Simulation summary

1. Tl2Ti2O7 (Fd-3m), (111) surface: DFT (r2SCAN) (remark: perhaps lowered by a distortion) surface energy per unit area 0.8 J/m^2
2. Co8Pt (I4/mmm), (110) surface: r2SCAN+rVV10 surface energy per unit area 2.6 J/m^2
3. PbPdLa (10-11) (P-62m): DFT (r2SCAN) surface energy per unit area 1.0 J/m^2
4. Sn4OF6 (001) (P212121): DFT (r2SCAN) surface energy per unit area 0.2 J/m^2
5. AlScY (031) (Cmcm): DFT (r2SCAN) surface energy per unit area 1.4 J/m^2
6. Sn7Be8TiAs12P4 (-121) (P1): DFT (r2SCAN) surface energy per unit area 0.9 J/m^2
7. ordered Mg0.125Zn0.875O (10-10) (P3m1): DFT (r2SCAN) surface energy per unit area 1.1 J/m^2
8. MoKN2 (301) (I-42d): DFT (r2SCAN) surface energy per unit area 0.7 J/m^2
9. Ga2MgTb2 (100) (P4/mbm): DFT (r2SCAN) surface energy per unit area 1.3 J/m^2
10. Pb3SrS4 (01-12) (R-3m): r2SCAN+rVV10 surface energy per unit area 0.5 J/m^2
11. Zr2CdN (P63/mmc), (10-11) surface: DFT (r2SCAN) surface energy per unit area 1.7 J/m^2
12. CdTi2C (0001) (P63/mmc): DFT (PBEsol) surface energy per unit area 1.6 J/m^2
13. PtNi7Si8 (010) (P-1), spin-unpolarized: r2SCAN+rVV10 surface energy per unit area 2.1 J/m^2
14. NaTlBaO3 (Cc), (10-1) surface: DFT (r2SCAN) surface energy per unit area 0.6 J/m^2
15. GaNb3 (130) (P42/n): r2SCAN+rVV10 surface energy per unit area 2.4 J/m^2
16. SbTe2F6 (P-1), (10-1) surface: r2SCAN+rVV10 surface energy per unit area 0.2 J/m^2
17. C15 Co2Zr (311) (Fd-3m): DFT (r2SCAN) surface energy per unit area 2.3 J/m^2
18. SnTi3Y4O14 (10-11) (R-3m): DFT (r2SCAN) surface energy per unit area 1.3 J/m^2
19. Mn5Sr5O13 (310) (P4/m): r2SCAN+rVV10 surface energy per unit area 1.5 J/m^2
20. CrVGeC (0001) (P-3m1), spin-unpolarized: DFT (r2SCAN) surface energy per unit area 2.1 J/m^2
21. Al2Pd2La (103) (P4/nmm): r2SCAN+rVV10 surface energy per unit area 1.4 J/m^2
22. SrCo2Al9 (P6/mmm), (11-20) surface, no spin: DFT (r2SCAN) surface energy per unit area 1.5 J/m^2
23. Sb5Se8 (311) (F-43m): r2SCAN+rVV10 surface energy per unit area 0.2 J/m^2
24. ordered InAs0.2P0.8 (101) (I-4): r2SCAN+rVV10 surface energy per unit area 1.0 J/m^2